{"compound": "ZrPd", "space_group": "P4/nmm", "method": "PET-MAD-S 1.6 (machine-learned potential)", "elastic tensor component C44 [GPa]": 47.17, "Poisson's ratio (Hill)": 0.331, "longitudinal acoustic velocity (polycrystalline average) [km/s]": 4.078, "polycrystalline transverse sound velocity [km/s]": 2.050, "Debye temperature (elastic) [K]": 256.8}
{"compound": "Hf8Ru3Pd", "space_group": "P4/mmm", "method": "DFT-PBEsol", "elastic tensor component C44 [GPa]": 79.73, "Poisson's ratio (Hill)": 0.299, "longitudinal acoustic velocity (polycrystalline average) [km/s]": 4.280, "polycrystalline transverse sound velocity [km/s]": 2.293, "Debye temperature (elastic) [K]": 290.0}
{"compound": "AuIn3P2Te2", "space_group": "P-4m2", "method": "DFT (r2SCAN)", "elastic tensor component C44 [GPa]": 29.01, "Poisson's ratio (Hill)": 0.329, "longitudinal acoustic velocity (polycrystalline average) [km/s]": 3.776, "polycrystalline transverse sound velocity [km/s]": 1.908, "Debye temperature (elastic) [K]": 206.4}
{"compound": "In4GeSb2Te", "space_group": "I-42m", "method": "SG4", "elastic tensor component C44 [GPa]": 25.09, "Poisson's ratio (Hill)": 0.305, "longitudinal acoustic velocity (polycrystalline average) [km/s]": 3.478, "polycrystalline transverse sound velocity [km/s]": 1.843, "Debye temperature (elastic) [K]": 190.6}
{"compound": "Ag3TlGa2Se6", "space_group": "I-4", "method": "PET-MAD-S 1.6 (machine-learned potential)", "elastic tensor component C44 [GPa]": 21.01, "Poisson's ratio (Hill)": 0.361, "longitudinal acoustic velocity (polycrystalline average) [km/s]": 3.462, "polycrystalline transverse sound velocity [km/s]": 1.613, "Debye temperature (elastic) [K]": 182.0}
{"compound": "CaPdSb", "space_group": "P63/mmc", "method": "PET-OMat-S (machine-learned potential)", "elastic tensor component C44 [GPa]": 19.70, "Poisson's ratio (Hill)": 0.344, "longitudinal acoustic velocity (polycrystalline average) [km/s]": 3.526, "polycrystalline transverse sound velocity [km/s]": 1.720, "Debye temperature (elastic) [K]": 197.0}
{"compound": "Zr3C", "space_group": "P6322", "method": "SevenNet-0 (machine-learned potential)", "elastic tensor component C44 [GPa]": 44.03, "Poisson's ratio (Hill)": 0.349, "longitudinal acoustic velocity (polycrystalline average) [km/s]": 5.039, "polycrystalline transverse sound velocity [km/s]": 2.426, "Debye temperature (elastic) [K]": 303.3}
{"compound": "Fe2PtNi9", "space_group": "P4/mmm", "method": "MACE-MPA-0 (machine-learned potential)", "elastic tensor component C44 [GPa]": 128.1, "Poisson's ratio (Hill)": 0.301, "longitudinal acoustic velocity (polycrystalline average) [km/s]": 5.842, "polycrystalline transverse sound velocity [km/s]": 3.117, "Debye temperature (elastic) [K]": 458.8}
{"compound": "LuInC3N6", "space_group": "R3", "method": "MACE-MPA-0 (machine-learned potential)", "elastic tensor component C44 [GPa]": 25.00, "Poisson's ratio (Hill)": 0.358, "longitudinal acoustic velocity (polycrystalline average) [km/s]": 5.616, "polycrystalline transverse sound velocity [km/s]": 2.640, "Debye temperature (elastic) [K]": 359.5}
{"compound": "Hg3STe2", "space_group": "P3m1", "system": "at the lattice parameters of Cd3STe2", "method": "DFT-PBEsol", "elastic tensor component C44 [GPa]": 10.33, "Poisson's ratio (Hill)": 0.386, "longitudinal acoustic velocity (polycrystalline average) [km/s]": 2.870, "polycrystalline transverse sound velocity [km/s]": 1.238, "Debye temperature (elastic) [K]": 132.6}
{"compound": "ordered In0.6Al0.4P", "space_group": "R3m", "method": "PET-OMat-S (machine-learned potential)", "elastic tensor component C44 [GPa]": 31.81, "Poisson's ratio (Hill)": 0.272, "Vickers hardness predicted by an empirical model [GPa]": 5.432, "longitudinal acoustic velocity (polycrystalline average) [km/s]": 5.487, "polycrystalline transverse sound velocity [km/s]": 3.071, "Debye temperature (elastic) [K]": 352.4}
{"compound": "Ti5Pd2", "space_group": "I4/mmm", "method": "PET-OMat-S (machine-learned potential)", "elastic tensor component C44 [GPa]": 46.98, "Poisson's ratio (Hill)": 0.382}